r²SCAN+rVV10 run on H/Nb(110) with 19.6 H atoms nm⁻² adsorbed on the originally clean surface, A = 0.92 nm² per surface cell (remark: from a provisional projection) finished: average ICOHP of the H-Nb bonds for added H coordinated to 3 Nb = -1.72 eV, ⟨ICOBI⟩(H–Nb), added H, CN_Nb = 3 = 0.25